compound  case  method  d_Br-La (new bond, product) [Å]
LaF₃(0001) surface  ligand transfer F* + SiBr(CH3)3 → Br* + SiF(CH3)3, which hands Br to a top La atom (originally bonded to 9 F), periodic surface cell, 1.33 nm² in area  r2SCAN+rVV10  3.22